Computed values

Compound, System, Method, Remark, Result
α-cristobalite SiO2 (101) with silanol number α_OH = 4.9 nm⁻² (single silanols), "surface O atom (bonded to Si, and to Sb of the adsorbate; 0.3 Å below the adsorbate-free surface's top heavy atom) beside the adsorbed product of the step O-Sb(NMe2)2* + H → O-Sb(NMe2)* + HNMe2 (earlier: Sb(NMe2)3 binds at O-H and loses NMe2 as HNMe2), adsorbed at an areal density of 0.61/nm²", r²SCAN ΔSCF on r²SCAN+rVV10 geometries, "its lab check passed, but had no case like this; the product may have lower forms; less sure, as electrons probably drifted into a level that the hole pulls down", "core-level O 1s binding energy (from the vacuum level of the adsorbate-free surface, calibrated to one measured line) 536.76 eV; core-level O 1s binding-energy shift (relative to the substrate's own line) -1.21 eV; final-state (screening) part of the O 1s shift (relative to the substrate's own line) -0.78 eV"
hydroxylated m-HfO2(-111) with terminal and bridging OH coverages of 2.3 and 2.3 nm⁻², "surface O atom (bonded to 2 Hf, and to In of the adsorbate; 0.7 Å below the adsorbate-free surface's top heavy atom) beside the adsorbed product of the step O-H* + InMe3 → O-InMe2* + CH4, adsorbed at an areal density of 0.76/nm²", r²SCAN ΔSCF on r²SCAN+rVV10 geometries, "its lab check passed, but had no case like this; the product may have lower forms", "core-level O 1s binding energy (from the vacuum level of the adsorbate-free surface, calibrated to one measured line) 534.85 eV; core-level O 1s binding-energy shift (relative to the substrate's own line) -0.35 eV; initial-state part of the O 1s shift (relative to the substrate's own line) -0.43 eV; final-state (screening) part of the O 1s shift (relative to the substrate's own line) 0.08 eV"